First-principles data

compound & symmetry & case & theory & remark & result \\
\hline
Heusler ScCu2Ga & - & - & LDA (VWN) & - & DOS within ~0.4 eV of EF 0.358 states/eV per atom \\
La5Ge2Te & Fmmm & bismuth incorporated on the germanium sublattice (Bi_Ge) (site 2 of 2), 1/8 substitution & MS1 & - & DOS within ~0.4 eV of EF 1.083 states/eV per atom \\
W7Mo5 intermetallic & Cmmm & neutral tungsten-on-molybdenum antisite (W_Mo) (site 2 of 3), 24-atom simulation cell & r2SCAN & - & DOS within ~0.4 eV of EF 0.504 states/eV per atom \\
UV2O6 & P-31m & - & r2SCAN & doubtful & DOS within ~0.4 eV of EF 0.601 states/eV per atom; DOS spin polarization near EF 98.27 % \\
LaNiO2 & P4/mmm & - & HSE06 & - & DOS within ~0.4 eV of EF 0.160 states/eV per atom; largest on-site spin moment 1.038 μB \\
Ba2MoS4 & I4/mmm & - & PBEsol & - & DOS within ~0.4 eV of EF 0.458 states/eV per atom \\
TaW2MoS8 (tantalum tungsten molybdenum sulfide) & P1 & neutral sulfur-site vacancy (V_S) (site 6 of 8), 24-atom simulation cell & optB88-vdW & doubtful: the average over energy may be far from the value at the Fermi level itself, and can even change the other way & DOS within ~0.4 eV of EF 0.165 states/eV per atom \\
MgPt5Ag2 & C2/m & - & BLYP & - & DOS within ~0.4 eV of EF 0.645 states/eV per atom \\
Ti4InSnC2 (titanium indium tin carbide) & P-6m2 & neutral titanium-site vacancy (V_Ti) (site 1 of 2), 32-atom simulation cell & HSE06 & - & DOS within ~0.4 eV of EF 0.285 states/eV per atom \\
CaCu6O8 (calcium copper oxide) & Fm-3m & chlorine incorporated on the oxygen sublattice (Cl_O), 1/32 substitution & WC & - & DOS within ~0.4 eV of EF 0.493 states/eV per atom \\
Sc3Co2Zn3 & P-62m & neutral Zn-on-Sc antisite, 24-atom cell & HSE06 & - & DOS within ~0.4 eV of EF 0.567 states/eV per atom \\
ScZrCu10 & Pmmm & neutral Cu vacancy (site 4 of 5), 24-atom cell & optPBE-vdW & - & DOS within ~0.4 eV of EF 0.680 states/eV per atom \\
Ca2Zn4Ga3Si (calcium zinc gallium silicide) & P-4m2 & aluminum incorporated on the zinc sublattice (Al_Zn) (site 3 of 3), 1/12 substitution & HSE06 & - & DOS within ~0.4 eV of EF 0.269 states/eV per atom \\
Ti6VSb2 & P-62m & neutral N interstitial, 27-atom cell & PBEsol & - & DOS within ~0.4 eV of EF 0.976 states/eV per atom \\
NiAl2O4 & I41/amd & Au substituting for Ni, 1 in 4 & PBEsol & - & DOS within ~0.4 eV of EF 0.399 states/eV per atom; DOS spin polarization near EF -77.41 %; total spin moment ms of the cell 6.983 μB; largest on-site spin moment 1.641 μB \\
kotulskite (PdTe) & P63/mmc & Se substituting for Pd, 1 in 16 & r2SCAN+D3(BJ)-ATM & - & DOS within ~0.4 eV of EF 0.514 states/eV per atom \\